Simulation summary

PBEsol predicts that Pt2PbGa2 (No. 194) has a ΔEf of -0.45 eV per atom.
LDA predicts that Ba2CuCl6 (No. 139) has a calculated bandgap of 0.00 eV.
r2SCAN gives MgNi5Sn (No. 123) (on the lattice of MgPd5Sn) an elastic stiffness constant C13 of 29.96 GPa, an elastic stiffness constant C33 of 60.60 GPa, an elastic stiffness constant C44 of 29.24 GPa, a maximum atom-resolved spin moment of 0.622 μ_B, a Poisson's ratio (Hill) of 0.238 and a polycrystalline longitudinal sound velocity of 3.171 km/s.
PBEsol predicts that Ta5W3 (R32) (-1% uniaxial strain along [0001]) has a volume of 17.2 Å^3/atom.